DFT results

Crystal & Space group & Case & Method & ∫(ρ↑ − ρ↓) dV over the atom's Voronoi cell [electrons] \\
\hline
monoclinic HfO2 & P21/c & fluorine–silicon complex (FO–SiHf), charge 0, spin 1/2, on the O site with 3 Hf at a mean 2.08 Å, about C1 symmetry, nucleus: Hf with 7 O at 2.03 to 2.24 Å, 3.48 Å from the atom with the most spin & r²SCAN on HSE06 geometries & 0.006 \\